Computed values

formula & symmetry & system & theory & result \\
\hline
SnZrCa$_2$P$_2$N$_2$ & No. 10 & - & r2SCAN meta-GGA & formation energy per atom -0.75 eV/atom \\
InSb$_2$O$_4$Br & No. 123 & neutral interstitial H atom, 32-site supercell & DFT-LDA & calculated largest E$_g$ near the Fermi energy 0.994 eV; calculated energy of the lowest unoccupied state relative to the highest occupied state 0.000 eV \\
LiIrPb2O6 & R3 & Ga substituting for Pb (site 2 of 2), 1 in 8 & vdW-DF3-opt1 & density of states N(E) averaged over approximately E$_F$ ± 0.4 eV 0.388 states/eV per atom \\
tungsten monoboride & No. 15 & F substitutional on B, 1 out of 14 & DFT (PBEsol) & density of states N(E) averaged over approximately E$_F$ ± 0.4 eV 0.390 states/eV per atom \\
CaPtH4 (calcium platinum hydride) & Immm, orthorhombic & - & r2SCAN meta-GGA & calculated E$_g$^dir 1.966 eV \\
Ti$_6$C$_2$N & No. 136 & - & MS-PBEl & density of states N(E) averaged over approximately E$_F$ ± 0.4 eV 0.564 states/eV per atom \\
(11$\bar{2}$0) Co$_2$RhLa$_6$ surface & No. 162 & 7.0 Å thick layer & HSE06 hybrid DFT & density of states N(E) averaged over approximately E$_F$ ± 0.2 eV 0.924 states/eV per atom \\
ScAgTe2 & P-421m & (001) surface, 18.2 Å film & HSE06 hybrid DFT & surface energy 0.30 J/m^2 \\
KNaLa2Sn4O12 & I4/mmm & - & DFT (PBEsol) & mean atomic volume 13.3 A^3/atom \\
(11$\bar{2}$0) ZnPd$_2$Mg$_6$ surface & No. 164 & 4.6 Å thick layer & HSE06 hybrid DFT & vacuum work function 3.52 eV \\
SnPd$_4$Ag & No. 216 & - & r2SCAN meta-GGA & density of states N(E) averaged over approximately E$_F$ ± 0.4 eV 0.578 states/eV per atom \\
(100) ZnLiKTe$_2$ surface & No. 12 & 12.0 Å thick layer & DFT (PBEsol) & ⟨d$_{NN}$⟩ 2.796 Å; geometric slab thickness excluding atomic radii 10.38 Å; minimum interatomic distance 2.564 Å \\
(010) SrLiAs surface & No. 62 & 6.7 Å thick layer & r2SCAN meta-GGA & electron affinity χ 1.94 eV \\
MgBa$_3$Ge$_2$ & No. 72 & - & HSE06 hybrid DFT & calculated E$_g$^dir 0.476 eV \\
(311) tricopper germanide surface & No. 221 & 6.6 Å thick layer & PET-MAD-S 1.6 (machine-learned potential) & surface energy 1.29 J/m^2 \\
(110) Ru$_3$NbTaTi surface & No. 99 & 4.3 Å thick layer & r2SCAN meta-GGA & surface energy 2.38 J/m^2 \\